Simulation summary

With TM, we obtain for CGe2La2Mn2 in C2/m, #12 (remark: doubtful: it includes the strain energy of another functional's geometry) a formation energy from the elements of -0.54 eV atom⁻¹.
Calculations on Ag3BiO4 in Aem2 with MACE-MPA-0 (machine-learned potential) (remark: doubtful) yield a formation energy from the elements of -0.51 eV atom⁻¹.
With PET-MAD-S 1.6 (machine-learned potential), we obtain for GaAlPSb in P3m1 a formation energy from the elements of -0.30 eV atom⁻¹.
With MACE-MPA-0 (machine-learned potential), we obtain for Ca5LiSnZn5 in Imm2, #44 a formation energy from the elements of -0.28 eV atom⁻¹.
Calculations on SeSn3Te2 in P-3m1, #164 (17% unlike-species pairs, P-3m1 ordering) with SOGGA yield a formation energy from the elements of -0.35 eV atom⁻¹.
Calculations on SZr in P-62m, #189 with PBEsol yield a formation energy from the elements of -1.50 eV atom⁻¹.
With TM, we obtain for As4GaIn2Sb in I-42m, #121 (remark: doubtful: it includes the strain energy of another functional's geometry) a formation energy from the elements of 0.01 eV atom⁻¹.
Calculations on HNaSe in P4/nmm, #129 with LDA yield a formation energy from the elements of -0.59 eV atom⁻¹. When HNaSe (II, R-3m) is measured, the formation enthalpy is -27.8 kcal/mol.
Calculations on Hf3SSe3Te2 in P3m1 with LDA (remark: doubtful: it includes the strain energy of another functional's geometry) yield a formation energy from the elements of -1.20 eV atom⁻¹.
With PBEsol, we obtain for Al2Cd4Sr3 in C2/m, #12 a formation energy from the elements of -0.29 eV atom⁻¹.
Calculations on PtNi6Cu in P4/mmm with PBEsol yield a formation energy from the elements of -0.01 eV atom⁻¹.
Calculations on HfMo2N4Zr in P3m1, #156 with r2SCAN+D3(BJ) (remark: doubtful: it includes the strain energy of another functional's geometry) yield a formation energy from the elements of -0.92 eV atom⁻¹.